Simulation summary

Task: estimate the DFT-HSE06 result for a substitutional barium impurity in Si (silicon).
Answer: highest stable charge state 1 e and lowest stable charge state q -1 e